DFT results

Sn3S5Se (No. 8) by PET-OMat-S+D3(BJ) (machine-learned potential) => bulk modulus K 35 GPa
LaAsO4 (I41/amd) by GGA-PBE => bulk modulus K 104 GPa
zinc-blende GaSb (No. 216) by PBE+D3(BJ) => bulk modulus K 48 GPa [measured: bulk modulus = 58 GPa (zincblende, low-temperature limit)]
Te (Pm-3m) by SevenNet-l3i5 (machine-learned potential) => bulk modulus K 46 GPa [measured: Te (P3121): bulk modulus = 23 GPa (measurement temperature between 1 and 300 K)]
Hf3Zr2SnO2 (C2) by MACE-MPA-0 (machine-learned potential) => bulk modulus K 141 GPa
VFe2Co (No. 123) by MACE-MPA-0 (machine-learned potential) => bulk modulus K 190 GPa
Ga2Al2SiO8 (C2/m) by GGA-PBEsol => bulk modulus K 182 GPa
ZnIn2Te2Se2 (Fmm2) by PET-OMat-S (machine-learned potential) => bulk modulus K 27 GPa
FeCoPd4 (No. 8) by EAM (force field) => bulk modulus K 185 GPa
Ga4SbAs3 (P-43m) by MACE-MPA-0 (machine-learned potential) => bulk modulus K 54 GPa
ordered Mo0.5W0.5O3 (No. 38) by PET-OMAD-S (machine-learned potential) => bulk modulus K 136 GPa
ordered Cd0.6Zn0.4S0.4Se0.6 (No. 8) by PET-OMAD-S (machine-learned potential) => bulk modulus K 59 GPa
ordered In0.25Al0.125Ga0.625As (No. 8) by PET-OMat-S (machine-learned potential) => bulk modulus K 58 GPa
ordered AgAl0.25In0.75Te2 (No. 5) by PET-OMat-S (machine-learned potential) => bulk modulus K 37 GPa
fcc Ir (Fm-3m) by GGA-PBE => bulk modulus K 351 GPa [measured: bulk modulus = 355 GPa (fcc)]
Ag (No. 225) by GGA-PBEsol => bulk modulus K 119 GPa [measured: bulk modulus = 103.6 GPa (single crystal, from (C11+2C12)/3, ultrasonic)]
Ni2Cu5 (No. 12) by MEAM (force field) => bulk modulus K 155 GPa
Ag3NbTe2S2 (No. 35) by PET-OMAD-S (machine-learned potential) => bulk modulus K 26 GPa
YNbO4 (No. 4) by MACE-MPA-0 (machine-learned potential) => bulk modulus K 129 GPa
Fe2PtNi (No. 12) by PET-OMat-S (machine-learned potential) => bulk modulus K 167 GPa
Co3Ag (No. 221) by EAM (force field) => bulk modulus K 160 GPa
ordered In0.4Ga0.4Al0.2P (No. 8) by GFN1-xTB (tight binding) => bulk modulus K 71 GPa
Cs5KCl6 (No. 12) by LDA => bulk modulus K 25 GPa
ordered Cd0.5Hg0.5ZrS3 (No. 155) by PET-MAD-S 1.6 (machine-learned potential) => bulk modulus K 89 GPa